| Compound | Symmetry | Method | Formation energy [eV/atom] |
|---|---|---|---|
| tetragonal GaIn3Ti12 | P4/mmm | r2SCAN | -0.2 |
| monoclinic Au4Ca7Sr3 | C2/m | r2SCAN | -0.5 |
| orthorhombic GaSr3Sb3 | Cmce | r²SCAN+rVV10 | -1.1 |
| trigonal NpCu2Cs3Cl9 | P-3m1 | r²SCAN+U+rVV10 | -1.9 |
| triclinic Ti2KCsBr8 | P-1 | r²SCAN+U+rVV10 | -1.6 |
| orthorhombic Sn5Pt3Y2 | Ibam | r2SCAN | -0.7 |
| orthorhombic Sr2SiS4 | Ama2 | r²SCAN+rVV10 | -1.8 |
| orthorhombic Y3CSe2 | Fddd | r2SCAN | -1.6 |
| WNi14Cu | P4/mmm | r2SCAN | 0.0 |
| Tl2UTe2O8 | P-1 | r2SCAN | -1.7 |
| hexagonal Hf3C2Sb | P63/mmc | r2SCAN | -0.9 |
| L10 PtPd | - | r2SCAN | 0.0 |
| orthorhombic GaAg5Mg6 | Cmmm | r2SCAN | -0.2 |
| orthorhombic AgGdBaSe2S | Cmcm | r²SCAN+rVV10 | -1.9 |
| monoclinic Lu2RaF8 | C2/m | r2SCAN | -4.4 |
| Cs2SrPbBr6 | P4/mmm | r²SCAN+rVV10 | -1.9 |
| tetragonal InFeHf2 | P4/mmm | r2SCAN | -0.2 |
| cubic Bi2Ba6NF | Fm-3m | r²SCAN+rVV10 | -1.4 |
| Ba3Fe(BO3)3 | R-3 | r²SCAN+U | -2.9 |
| monoclinic Sr3TeO6 | P21/c | r2SCAN | -2.6 |
| monoclinic Nb2Ti | C2/m | r2SCAN | 0.1 |
| KHPO3F | P21 | r2SCAN | -2.3 |
| Cs2KErF6 | I4/m | r2SCAN | -3.6 |
| BaCa2Ag2 | I4/mmm | r2SCAN | -0.2 |